Calculated properties

When an O atom (bonded to 1 In and 2 Ga; 3.52 Å from the defect) at an O vacancy holding one H (charge -1; as H on metal; the missing O was bonded to 2 In and 1 Ga; nearest metals Zn at 1.5 Å, In at 1.9 Å, Zn at 2.1 Å, Zn at 2.6 Å and Ga at 3.0 Å) in amorphous InGaZnO4 generated with a cooling rate of 270 K/ps is calculated with HSE06 on r²SCAN geometries (remark: such values missed their lab check; a learned potential made the glass; metals trap two of the electrons, and in HSE06 such forms are almost never as stable as charge +1; includes a lasting rearrangement of the glass), the ¹⁷O C_Q is 3.38 MHz.

When an O atom (bonded to 2 In and 2 Zn at 2.05 to 2.35 Å) in a-In–Ga–Zn–O with cation ratio In:Ga:Zn = 1:1:2 (quenched sample no. 6, free of defects) is calculated with r²SCAN (remark: such values missed their lab check; a learned potential made the glass), the ¹⁷O C_Q is -4.01 MHz and the asymmetry parameter of the nuclear quadrupole interaction is 0.24.

When an O atom (bonded to 2 In, 1 Ga and 1 Zn; 2.72 Å from the defect) at an O vacancy holding one H (charge +1; as H on metal; the missing O was bonded to 3 In and 1 Zn; nearest metals In at 2.1 Å, In at 2.3 Å, Zn at 2.3 Å, In at 2.4 Å and Zn at 3.2 Å) in a-In–Ga–Zn–O with cation ratio In:Ga:Zn = 4:2:3 is calculated with HSE06 on r²SCAN geometries (remark: such values missed their lab check; a learned potential made the glass), the ¹⁷O C_Q is 2.14 MHz.

When an O atom (bonded to 1 In and 2 Ga at 1.84 to 2.10 Å) (the higher in coupling of 2 such) in amorphous In-Ga oxide (In:Ga = 1:5) (defect-free, quenched sample 2) is calculated with r²SCAN with semicore states (remark: such values missed their lab check; a learned potential made the glass), the ¹⁷O C_Q is 5.43 MHz.

We ran LAK on r²SCAN geometries on an O atom (bonded to 3 In and 1 Zn; 3.20 Å from the defect) at interstitial H (charge +1; as a hydroxyl; nearest metals In at 2.6 Å, In at 2.7 Å, Zn at 2.7 Å, Zn at 2.8 Å and Zn at 3.0 Å) in a-In–Ga–Zn–O with cation ratio In:Ga:Zn = 2:1:2 (remark: such values missed their lab check; a learned potential made the glass) and found that its ¹⁷O C_Q is 2.99 MHz.

When an O atom (bonded to 1 In, 1 Ga and 1 Zn; 3.72 Å from the defect) at an O vacancy (charge +2; the missing O was bonded to 1 In and 2 Ga; nearest metals In at 1.8 Å, Ga at 1.9 Å, Ga at 2.2 Å, Ga at 3.5 Å and Zn at 3.7 Å) in a-In–Ga–Zn–O with cation ratio In:Ga:Zn = 1:2:1 is calculated with HSE06 on r²SCAN geometries (remark: such values missed their lab check; a learned potential made the glass; includes a lasting rearrangement of the glass), the ¹⁷O C_Q is 5.19 MHz.

We ran r²SCAN on an O atom (bonded to 1 In and 3 Zn at 1.88 to 2.30 Å) in a-In–Ga–Zn–O with cation ratio In:Ga:Zn = 2:1:1 (quenched sample no. 6, free of defects) (remark: such values missed their lab check; a learned potential made the glass) and found that its ¹⁷O C_Q is -1.59 MHz and its asymmetry parameter of the nuclear quadrupole interaction is 0.82.

We ran r²SCAN on an O atom (bonded to 1 In and 3 Zn at 1.99 to 2.33 Å) in amorphous In-Zn oxide (In:Zn = 1:2) (defect-free, quenched sample 1) (remark: such values missed their lab check; a learned potential made the glass) and found that its ¹⁷O C_Q is -2.50 MHz and its asymmetry parameter of the nuclear quadrupole interaction is 0.54.

We ran r²SCAN with semicore states on an O atom (bonded to 2 In and 2 Zn at 1.92 to 2.25 Å) in a-In–Ga–Zn–O with cation ratio In:Ga:Zn = 5:1:6 (quenched sample no. 1, free of defects) (remark: such values missed their lab check; a learned potential made the glass; the sign means little, as η is near 1) and found that its ¹⁷O C_Q is -1.86 MHz.

When an O atom (bonded to 3 Ga and 1 Zn at 1.85 to 2.28 Å) in amorphous ternary oxide containing gallium and zinc in a mole ratio of 2 to 1 (quenched sample no. 1, free of defects) is calculated with r²SCAN with semicore states (remark: such values missed their lab check; a learned potential made the glass), the ¹⁷O C_Q is -3.60 MHz.

We ran r²SCAN on an O atom (bonded to 2 In and 2 Ga; 2.91 Å from the defect) at interstitial H (charge -1; as a hydroxyl; nearest metals Ga at 2.4 Å, Ga at 2.4 Å, Ga at 2.6 Å, In at 2.9 Å and In at 3.1 Å) in amorphous ternary oxide containing indium and gallium in a mole ratio of 1 to 1 (remark: such values missed their lab check; a learned potential made the glass; it may ionize in a larger cell; metals trap two of the electrons, and in HSE06 such forms are almost never as stable as charge +1; includes a lasting rearrangement of the glass) and found that its ¹⁷O C_Q is 2.85 MHz and its asymmetry parameter of the nuclear quadrupole interaction is 0.17.

We ran LAK on r²SCAN geometries on an O atom (bonded to 4 In at 2.11 to 2.41 Å) in amorphous In-Zn oxide (In:Zn = 5:1) (defect-free, quenched sample 1) (remark: such values missed their lab check; a learned potential made the glass) and found that its ¹⁷O C_Q is 2.68 MHz.

We ran HSE06 on r²SCAN geometries on an O atom (neighbours Ga at 1.84 Å (which has 4 O), Ga at 1.92 Å (3 O), In at 2.14 Å (5 O); 3.29 Å from the defect) at an O vacancy holding one H (charge -1; as H on metal; the missing O was bonded to 3 Ga; nearest metals Ga at 1.6 Å, Ga at 1.8 Å, Ga at 2.1 Å, Ga at 3.4 Å and Ga at 3.6 Å) in amorphous In-Ga-Zn oxide (In:Ga:Zn = 1:3:2) (remark: such values missed their lab check; a learned potential made the glass; metals trap two of the electrons, and in HSE06 such forms are almost never as stable as charge +1) and found that its ¹⁷O C_Q is 4.10 MHz and its asymmetry parameter of the nuclear quadrupole interaction is 0.42.

We ran LAK on r²SCAN geometries on an O atom (bonded to 3 In and 1 Zn at 2.04 to 2.25 Å) in a-In–Ga–Zn–O with cation ratio In:Ga:Zn = 3:1:2 (quenched sample no. 2, free of defects) (remark: such values missed their lab check; a learned potential made the glass) and found that its ¹⁷O C_Q is -2.59 MHz.

When an O atom (bonded to 1 In, 1 Ga and 2 Zn; 2.61 Å from the defect) at an O vacancy holding two H (charge 0; as two H on metals; the missing O was bonded to 1 In, 1 Ga and 1 Zn; nearest metals Ga at 2.2 Å, Zn at 2.2 Å, In at 2.3 Å, Zn at 3.3 Å and Zn at 3.5 Å) in a-In–Ga–Zn–O with cation ratio In:Ga:Zn = 1:3:6 is calculated with HSE06 on r²SCAN geometries (remark: such values missed their lab check; a learned potential made the glass), the ¹⁷O C_Q is 2.97 MHz.

When an O atom (bonded to 4 In; 3.00 Å from the defect) at interstitial H (charge +1; as a hydroxyl; nearest metals In at 2.9 Å, In at 2.9 Å, In at 2.9 Å, In at 3.1 Å and In at 3.1 Å) in non-crystalline In2O3 is calculated with LAK on r²SCAN geometries (remark: such values missed their lab check; a learned potential made the glass), the ¹⁷O C_Q is 2.85 MHz.

When an O atom (bonded to 2 In and 1 Ga; 3.23 Å from the defect) at an O vacancy (charge 0; the missing O was bonded to 2 In and 1 Ga; nearest metals Ga at 1.8 Å, In at 2.1 Å, In at 2.6 Å, In at 3.1 Å and In at 3.2 Å) in a-In–Ga–Zn–O with cation ratio In:Ga:Zn = 10:1:1 is calculated with LAK on r²SCAN geometries (remark: such values missed their lab check; a learned potential made the glass; it may ionize in a larger cell), the ¹⁷O C_Q is 3.84 MHz.

When an O atom (bonded to 3 In and 1 Ga; to 2 In and 1 Ga without the defect; 2.39 Å from the defect) at an O vacancy holding two H (charge 0; as two H on metals; the missing O was bonded to 2 In and 2 Ga; nearest metals Ga at 2.1 Å, In at 2.1 Å, Ga at 2.2 Å, In at 2.5 Å and Ga at 3.3 Å) in amorphous ternary oxide containing indium and gallium in a mole ratio of 3 to 1 is calculated with LAK on r²SCAN geometries (remark: such values missed their lab check; a learned potential made the glass), the ¹⁷O C_Q is 2.01 MHz.

We ran r²SCAN on an O atom (bonded to 3 In and 1 Ga at 1.91 to 2.47 Å) in amorphous In-Ga-Zn oxide (In:Ga:Zn = 4:1:1) (defect-free, quenched sample 2) (remark: such values missed their lab check; a learned potential made the glass; the sign means little, as η is near 1) and found that its ¹⁷O C_Q is 2.60 MHz and its asymmetry parameter of the nuclear quadrupole interaction is 0.99.

When an O atom (bonded to 4 Zn; 3.74 Å from the defect) at an O vacancy holding one H (charge +1; as H on metal; the missing O was bonded to 2 Ga and 1 Zn; nearest metals Ga at 1.7 Å, Zn at 2.9 Å, Ga at 3.0 Å, Zn at 3.4 Å and Zn at 3.4 Å) in amorphous Ga-Zn oxide (Ga:Zn = 1:2) is calculated with LAK on r²SCAN geometries (remark: such values missed their lab check; a learned potential made the glass), the ¹⁷O C_Q is 3.99 MHz.

We ran r²SCAN on an O atom (bonded to 2 In and 1 Ga at 1.83 to 2.19 Å) in a-In–Ga–Zn–O with cation ratio In:Ga:Zn = 3:1:1 (quenched sample no. 4, free of defects) (remark: such values missed their lab check; a learned potential made the glass) and found that its ¹⁷O C_Q is 5.52 MHz and its asymmetry parameter of the nuclear quadrupole interaction is 0.69.

We ran LAK on r²SCAN geometries on an O atom (bonded to 4 Zn; 2.50 Å from the defect) at an O vacancy holding one H (charge -1; as H on metal; the missing O was bonded to 4 Zn; nearest metals Zn at 1.7 Å, Zn at 2.1 Å, Zn at 2.2 Å, Zn at 2.7 Å and Ga at 3.1 Å) in amorphous ternary oxide containing gallium and zinc in a mole ratio of 1 to 5 (remark: such values missed their lab check; a learned potential made the glass; it may ionize in a larger cell; metals trap two of the electrons, and in HSE06 such forms are almost never as stable as charge +1) and found that its ¹⁷O C_Q is 2.74 MHz.

We ran HSE06 on r²SCAN geometries on an O atom (bonded to 3 Ga at 1.83 to 1.95 Å) (the higher in coupling of 2 such) in non-crystalline Ga2O3 (quenched sample no. 1, free of defects) (remark: such values missed their lab check; a learned potential made the glass) and found that its ¹⁷O C_Q is 4.57 MHz.

When an O atom (bonded to 2 In and 1 Zn; 3.35 Å from the defect) at interstitial H (charge +1; as a hydroxyl; nearest metals Ga at 2.4 Å, Zn at 2.6 Å, In at 2.6 Å, Ga at 3.1 Å and Ga at 3.5 Å) in a-In–Ga–Zn–O with cation ratio In:Ga:Zn = 1:1:4 is calculated with HSE06 on r²SCAN geometries (remark: such values missed their lab check; a learned potential made the glass), the ¹⁷O C_Q is 6.33 MHz.